DFT results

* Si-Si scission by OH⁻(aq) (Si model cluster: Si(SiH<sub>3</sub>)<sub>2</sub>(OH)-SiH<sub>3</sub>), with 3 extra explicit water molecules and 1 M etchant, via an associative route: B3LYP-D4/C-PCM (remark: this method missed its lab check) free energy rise between the two structures that determine the ωB97M-V barrier (25 °C) 61.9 kJ mol⁻¹
* surface reaction POF<sub>3</sub>_ads → PF<sub>2</sub>O_ads + F_ads on single-crystal Rh(111): harmonic transition-state theory on rev-vdW-DF2 (remark: this method missed its lab check on barriers; no saddle, as the path falls straight to the products) lg(k<sub>fwd</sub>/s⁻¹) at 200 °C 12.4, lg(k<sub>fwd</sub>/s⁻¹) at 300 °C 12.4, lg(k<sub>fwd</sub>/s⁻¹) at 400 °C 12.5, log10 of the reverse reaction rate per site in s⁻¹ at unit coverages and 300 °C 6.4, log10 of the probability of reaction per surface impingement from the gas at 300 °C -0.5